DFT results

Interstitial Ru in diamond cubic Si (Fd-3m) (charge 0, spin 1, about Td symmetry, nucleus: Si with 4 Si at 2.35 to 2.36 Å, 4.52 Å from the atom with the most spin, mean of 12 alike) was studied in HSE06 hybrid DFT (remark: the isotropic part lacks core polarization), where its ²⁹Si principal hyperfine coupling constant (smallest in magnitude) equals -8.92 MHz, its ²⁹Si A-tensor principal component of second-largest magnitude equals -9.21 MHz and its ²⁹Si HF tensor principal value A_ii (largest in magnitude) equals -11.7 MHz.